Simulation summary

Fe3Ni (space group R-3m), (10-11) surface by r2SCAN meta-GGA → surface energy 2.57 J/m2
Cs3AsTe3 (space group P21/c), (11-1) surface by r2SCAN+rVV10 → surface energy 0.23 J/m2
orthorhombic Br1 Cl5 Rb2 (space group Pmc21), (120) slab by r2SCAN+rVV10 → surface energy 0.24 J/m2
α-nitrogen trifluoride (space group Pnma), (110) slab by r2SCAN+rVV10 → surface energy 0.09 J/m2